transition-state theory on r2SCAN+rVV10 gives bis(cyclopentadienyl)dihydridomolybdenum adsorbed on a full inhibitor layer of bis(dimethylamino)dimethylsilane (bound by SiMe2(NMe2)2 + H* → SiC4H12N* + C2H7N; 2.1 per nm²) on amorphous SiO₂ film surface with an areal OH density of 4.1/nm² (10 Pa gas pressure, 1.45 nm² cell) (remark: not checked against measurements; one patch of a glass that a learned potential made; the slab has a lower form; with estimated vibrations) a log10 θeq of the intact molecule at 250 °C, neglecting reactions of -6.3.